Computed values

B24AuSi7 [P1], far pair; CHGNet 0.3.0 (machine-learned potential) (remark: doubtful: the cells may differ in a second way, such as a distortion that only some of them made, so their differences needn't come from the stated change); defect–defect interaction energy (negative if attractive) -0.149 eV
monoclinic Fe2 Ni3 Pt2 [C2/m, no. 12]; GGA-PBEsol; length of lattice vector a 4.536 angstrom; unit-cell parameter b 2.623 angstrom; c lattice constant 14.58 angstrom; density 13.05 g/cm³; nearest-neighbor distance averaged over all atoms 2.504 angstrom; average distance between Fe and its 12 nearest neighbours 2.592 angstrom
orthorhombic Pt2 Ta1 (010) [Immm, no. 71], 9.8-Å-thick slab; r2SCAN+SOC; specific surface energy 3.09 J m-2
monoclinic Hf2 Mg1 S4 (001) [C2/m, no. 12], 5.5-Å-thick slab; r²SCAN; nearest-neighbor distance averaged over all atoms 2.381 angstrom; slab thickness between the outermost nuclei 4.800 angstrom; minimum interatomic distance 2.274 angstrom
rhombohedral Sb4 Te3 [R-3m, no. 166], Cr_Sb center (3-fold site), 1 of 16 replaced; r2SCAN+rVV10 (remark: doubtful: it includes the strain energy of another functional's geometry); ΔE_sub 0.82 eV
rhombohedral ordered Hf0.25Zr0.75Se2 [R-3m, no. 166], free-standing 2D crystal, 1-layer-thick film; HSE06+BSE; binding energy of the lowest Q = 0 exciton 0.427 eV
rhombohedral Au2 In2 Ni3 [R-3m, no. 166]; r2SCAN+rVV10; density of states within about 0.2 eV of the Fermi energy 0.545 states/eV per atom
monoclinic Au1 Na1 Se2 (010) [P2_1/c, no. 14], 12.5-Å-thick slab; HISS; electron affinity (EA) 4.73 eV
orthorhombic TaSe2 (tantalum diselenide) [Cmce, no. 64], free-standing 2D crystal, 1-layer-thick film; LDA; density of states within about 0.2 eV of the Fermi energy 0.855 states/eV per atom
trigonal O1 Sc2 (11-20) [P-3m1, no. 164], 8.0-Å-thick slab; HSE (remark: doubtful: it includes the strain energy of another functional's geometry); specific surface energy 1.11 J m-2
monoclinic O3 Sn1 Ti1 [P2_1/m, no. 11]; r²SCAN; hole conductivity effective mass (directional harmonic mean) 1.273 m₀
trigonal Ca9 O2 Sn3 [P-3m1, no. 164], V_Ca^0 center (14-fold site), supercell of 28 atoms; SOGGA11; M_tot per cell 1.999 Bohr magnetons; maximum site-projected spin moment 0.036 Bohr magnetons
hexagonal Au3 Pt1 [P-6m2, no. 187], Ag_Pt center, 1 of 9 replaced; SevenNet-l3i5 (machine-learned potential); ΔE_sub 0.10 eV
tetragonal Ag1 Cl6 Cu1 Tl2 [I4/mmm, no. 139], V_Cl^0 center (site 2 of 2), 30-atom cell, chemical potentials of the pure elements; GGA-PBEsol (remark: doubtful: the cell's symmetry or starting geometry may have kept it from a lower structure); formation energy 0.99 eV
cubic Ni1 Sn2 [Fm-3m, no. 225]; TM; V/N 19.6 Å^3/atom
tetragonal Ga2 Sb1 Y1 [P4/mmm, no. 123], H_i^0 center, supercell of 32 atoms; HSE; density of states within about 0.4 eV of the Fermi energy 0.303 states/eV per atom
hexagonal Bi (bismuth) [P6_3/mmc, no. 194], (11-20) facet, 10.7-Å-thick slab; GGA-PBEsol (remark: doubtful); density of states within about 0.2 eV of the Fermi energy 0.110 states/eV per atom
Ca2PtO4 [Pbam], (100) surface, 5.7 Å film; vdW-DF-C09; calculated minimum direct band gap 0.611 eV
C14 Laves phase TiCr2, Pt_Cr center (6-fold site), 1 of 24 replaced; r2SCAN+rVV10; density of states within about 0.4 eV of the Fermi energy 0.714 states/eV per atom
tetragonal Ca1 Ge2 Ni1 Si1 (100) [I4mm, no. 107], 6.3-Å-thick slab; r²SCAN; specific surface energy 0.91 J m-2
NiAg6Zn [P4/mmm]; r²SCAN; density 10.01 g/cm³; nearest-neighbor distance averaged over all atoms 2.813 angstrom; length of lattice vector a 5.673 angstrom; c lattice constant 3.977 angstrom; average distance between Ag and its 12 nearest neighbours 2.828 angstrom
rhombohedral Ag1 Cs3 K2 Sb2 [R-3m, no. 166]; optPBE-vdW (remark: doubtful); hole conductivity effective mass (directional harmonic mean) 1.227 m₀
Zr3Ir4 [R-3], Mn substituting for Ir (14-fold site), 1 in 16; OFR2 (remark: doubtful: it includes the strain energy of another functional's geometry); ΔE_sub 0.55 eV
monoclinic ordered GaSe0.5S0.5 [Pm, no. 6], free-standing 2D crystal, 2L; PBEsol+D3(BJ); calculated bandgap energy 1.78 eV
C15 NbCr2 [Fd-3m, no. 227], Bi_Cr center, 1 of 16 replaced; MACE-MPA-0 (machine-learned potential); ΔE_sub 1.61 eV
orthorhombic ordered In0.25Al0.75As0.25Sb0.75 [Amm2, no. 38], As_In^0 center, supercell of 32 atoms; HSE; calculated maximum bandgap in the neighbourhood of the Fermi energy 0.829 eV; calculated energy of the lowest unoccupied state relative to the highest occupied state 0.829 eV
monoclinic In1 Y8 Zn2 (110) [C2/m, no. 12], 14.4-Å-thick slab; r2SCAN+rVV10 (remark: doubtful: it includes the strain energy of another functional's geometry); specific surface energy 1.23 J m-2
Y2SnC [P63/mmc], (10-10) surface, 6.2 Å film; WC (remark: doubtful: it includes the strain energy of another functional's geometry); specific surface energy 1.44 J m-2
niobium gallium carbide MAX phase [P6_3/mmc, no. 194], Zr_Nb center, 1 of 16 replaced; SevenNet-l3i5 (machine-learned potential); ΔE_sub -0.53 eV
orthorhombic CaVO3 (100) [Pnma, no. 62], 5.3-Å-thick slab; HSE (remark: doubtful); workfunction 2.65 eV
orthorhombic ordered GdNi4Si0.5Ge0.5 [Immm, no. 71]; HSE; E_f -0.50 eV per atom
monoclinic Cr1 I1 Te2 [C2/m, no. 12], free-standing 2D crystal, 2L; LDA; electron affinity (EA) 4.72 eV